Simulation summary

When Cu2SiSeTe2 (Cmc21) is calculated with MACE-MPA-0 (machine-learned potential), the Debye temperature from elastic wave velocities is 204.5 K.
We ran HSE03 on a v<sub>Sn</sub> (q = 0) center (12-fold site) in ZrV<sub>6</sub>Sn<sub>4</sub> (C2/m, #12) (33-atom host supercell) and found that its density of states N(E) averaged over approximately E<sub>F</sub> ± 0.4 eV is 0.456 states/eV per atom.